DFT results

InGaZnO$_{4}$ (amorphous, low density, 5.53 g/cm³), In atom (neighbours O at 2.09, 2.14, 2.17, 2.19, 2.22 and 2.50 Å; nearest metal Zn at 2.96 Å; 4.31 Å from the defect) at an O vacancy holding one H (charge 0; as H on metal; the missing O was bonded to 3 In and 1 Ga; nearest metals Ga at 1.9 Å, In at 2.3 Å, In at 2.5 Å, In at 2.8 Å and In at 2.9 Å) by DFT (r2SCAN) (remark: a learned potential made the glass; this form is never the stable one in HSE06) → site-projected s spin magnetisation (PAW sphere) 0.001 electrons, α minus β p-electron population in the atom's PAW sphere 0.001 electrons, atomic d spin population ρ$_{d}$ within the PAW radius 0.001 electrons